DFT results

TiAl3-type NbGa$_{3}$; PBEsol; ρ$_{0λ}$ within the basal plane: 49.04 10⁻¹⁶ Ω m²; ρ$_{0λ}$ along c: 36.24 10⁻¹⁶ Ω m²
MgC$_{2}$ (space group P6/mmm), same cell size and shape as MgB$_{2}$; r2SCAN; ρ$_{0λ}$ within the basal plane: 4.023 10⁻¹⁶ Ω m²; ρ$_{0λ}$ along c: 19.56 10⁻¹⁶ Ω m²
ZrHf$_{2}$Ru (space group P4mm), same cell size and shape as ZrTa$_{2}$Ru; PBEsol; ρ$_{0λ}$ within the basal plane: 6.628 10⁻¹⁶ Ω m²; ρ$_{0λ}$ along c: 10.79 10⁻¹⁶ Ω m²
Au$_{3}$Ag (space group I4/mmm); r2SCAN+D3(BJ); ρ$_{0λ}$ within the basal plane: 9.769 10⁻¹⁶ Ω m²; ρ$_{0λ}$ along c: 9.100 10⁻¹⁶ Ω m²